First-principles data

Crystal, Case, Method, Remark, Result
"substrate-free ZrO₂ film 6 cation layers thick, cut parallel to the (001) plane of the monoclinic P21/c crystal", H₂O coverage of 2 per 27 Å² on each side, HSE06 on r2SCAN+rVV10 geometries, not checked against measurements; sensitive to the arrangement of H; the k-mesh can miss a band edge, ionisation energy (mean of both faces) 7.17 eV; EA (average of both surfaces) 1.85 eV; calculated bandgap energy (counting any surface states) 5.32 eV
"substrate-free Hf₀.₅Zr₀.₅O₂ film 5 cation layers thick, cut parallel to the (111) plane of the monoclinic P21/c crystal", "strained -3% along both in-plane axes, Hf and Zr on alternating atomic planes, nothing adsorbed", r2SCAN+rVV10, not checked against measurements; the k-mesh can miss a band edge, ionisation potential referenced to the higher of the two faces' vacuum levels 7.33 eV; ionization energy of the surface with the lower vacuum level 7.29 eV; electron affinity χ on the side with the higher vacuum level 2.73 eV; electron affinity relative to the lower of the film's two vacuum levels 2.69 eV; calculated bandgap energy (counting any surface states) 4.60 eV
"substrate-free HfO₂ film 8 cation layers thick, cut parallel to the (-101) plane of the monoclinic P21/c crystal", "1 O per face in a 35 Å² surface unit cell, each replaced with 2 Cl", r2SCAN+rVV10, the same calculation in HSE06 missed its lab check; the k-mesh can miss a band edge, bulk-referenced ionization potential (average of the two surfaces) 8.98 eV